Within r2SCAN+rVV10, C14H12CoN4O5 (C2/m) is found to have an electron mass (along c) of 4.0 m_e and an electron mass (along b) of 6.6 m_e.
SiPN3 (Cc) was studied in r2SCAN, where its electron mass (along [101]) equals 0.24 m_e, its electron mass (along b) equals 2.7 m_e and its electron mass (at 28° from a) equals 2.7 m_e.
Within r2SCAN, Sr<sub>6</sub>CoC<sub>2</sub>N<sub>7</sub> (P2<sub>1</sub>2<sub>1</sub>2, orthorhombic) is found to have an electron mass (along a) of 0.89 m_e, an electron mass (along b) of 1.2 m_e and an electron mass (along c) of 1.3 m_e.
Rh<sub>2</sub>TiHfSb<sub>2</sub> (Pm, monoclinic) was studied in r2SCAN, where its electron mass (normal to the ab plane) equals 0.60 m_e, its electron mass (along b) equals 1.0 m_e and its electron mass (along a) equals 1.1 m_e.
Rb2Sc2PaTe6 (C2/m) was studied in r2SCAN+rVV10, where its electron mass (at 4° from a) equals 0.96 m_e, its electron mass (along b) equals 1.4 m_e and its electron mass (at 4° from the normal to the ab plane) equals 2.4 m_e.
Sr2LaTaO6 (P21/c) was studied in r2SCAN, where its electron mass (along b) equals 0.81 m_e, its electron mass (at 3° from [10−1]) equals 1.1 m_e and its electron mass (at 23° from the normal to the bc plane) equals 1.2 m_e.
Sn2P2Se6 (Pc) was studied in r2SCAN+rVV10, where its electron mass (at 9° from the normal to the bc plane) equals 0.33 m_e, its electron mass (along b) equals 1.3 m_e and its electron mass (at 9° from c) equals 1.6 m_e.
Within r2SCAN+U, PdMnLi<sub>4</sub>O<sub>6</sub> (C2, monoclinic) is found to have an electron mass (at 9° from [101]) of 1.1 m_e, an electron mass (along b) of 1.8 m_e and an electron mass (at 9° from [10−1]) of 4.0 m_e.
SrAl2As2O7 (R32) was studied in r2SCAN, where its electron mass (in the ab plane) equals 0.94 m_e and its electron mass (along c) equals 17 m_e.
PuInO<sub>4</sub> (Cmmm, orthorhombic) was studied in r2SCAN, where its electron mass (along c) equals 5.1 m_e, its electron mass (along b) equals 18 m_e and its electron mass (along a) equals 18 m_e.
VZnNaF<sub>6</sub> (P-31c, trigonal) was studied in r2SCAN+U, where its electron mass (in the ab plane) equals 11 m_e.
Within r2SCAN+rVV10, C17H16BrNO (P21) is found to have an electron mass (at 7° from a) of 3.0 m_e, an electron mass (along b) of 3.1 m_e and an electron mass (at 7° from the normal to the ab plane) of 12 m_e.